compound & symmetry & functional & result & experiment \\
\hline
BEuGaO$_4$ & P6$_3$, #173 & DFT-r2SCAN & density 5.84 g/cm³; energy above competing phases 99 meV/atom; cohesive energy 5.82 eV/atom & - \\
CrF$_6$KPd & P4/nmm, #129 & r²SCAN+U & density 3.83 g/cm³; energy above competing phases 36 meV/atom & - \\
BeS$_3$Si & C222$_1$, #20 & DFT-r2SCAN & density 2.43 g/cm³; cohesive energy 4.36 eV/atom & - \\
BiCdHSr & P3m1, #156 & DFT-r2SCAN & density 6.75 g/cm³; energy above competing phases 9 meV/atom; cohesive energy 2.42 eV/atom & - \\
H$_2$Mn$_2$O$_7$Sr$_3$ & C2, #5 & r²SCAN+rVV10 & density 4.96 g/cm³; energy above competing phases 28 meV/atom; cohesive energy 5.09 eV/atom & - \\
V2FeB6 & P6/mmm & DFT-PBE & density 5.36 g/cm³; energy above competing phases 63 meV/atom; cohesive energy 6.44 eV/atom; states at Fermi level 0.46 per eV per atom & - \\
GdO$_3$Ti & Pnma, #62 & r²SCAN+U & density 7.09 g/cm³; energy above competing phases -71 meV/atom & - \\
As$_4$LaZr & Pmn2$_1$, #31 & DFT-r2SCAN & density 6.64 g/cm³; energy above competing phases 87 meV/atom; cohesive energy 4.53 eV/atom; states at Fermi level 0.46 per eV per atom & - \\
NiScSn & Pnma, #62 & DFT-r2SCAN & density 6.84 g/cm³; energy above competing phases -21 meV/atom; cohesive energy 4.63 eV/atom; states at Fermi level 0.44 per eV per atom & - \\
lead sulfate & I4$_1$/a, #88 & DFT-PBE & density 6.05 g/cm³; energy above competing phases 49 meV/atom; cohesive energy 4.48 eV/atom & PbSO4 (Pnma): cohesive energy 2390.4 kJ/mol (standard enthalpy of atomisation at 298 K); PbSO4 (anglesite, Pnma): density 6.38 g/cm³ (specific gravity) \\
Sr2VO(PO4)2 & Cc & r²SCAN+U & density 4.25 g/cm³; energy above competing phases -22 meV/atom & - \\
Bi$_3$NiRb & P6$_3$/mmc, #194 & r²SCAN+rVV10 & density 8.46 g/cm³; energy above competing phases 93 meV/atom; cohesive energy 2.81 eV/atom; states at Fermi level 0.49 per eV per atom & - \\